* sapphire (aluminium oxide), complex formed by substitutional silicon on the aluminum site and an oxygen vacancy, charge 0, spin 1/2, about C1 symmetry, nucleus: Al with 5 O at 1.85 to 2.00 Å, 3.48 Å from the atom with the most spin: PBEsol on HSE06 geometries (remark: this charge is never the stable one) quadrupole coupling constant C_Q(²⁷Al) -2.74 MHz, spin-up minus spin-down electron count in the atom's Voronoi cell 0.147 electrons
* wurtzite aluminium nitride in P6_3mc, nitrogen-on-aluminum antisite, charge +3, spin 1/2, about Cs symmetry, nucleus: Al with 4 N at 1.88 to 1.91 Å, 3.37 Å from the atom with the most spin: DD-PBE0 on HSE06 geometries quadrupole coupling constant C_Q(²⁷Al) 2.26 MHz, spin-up minus spin-down electron count in the atom's Voronoi cell -0.001 electrons